Na2CaP2S6·8H2O in C2/c by HSE -> computed E_g^dir 4.48 eV, computed SOC-corrected band gap 4.48 eV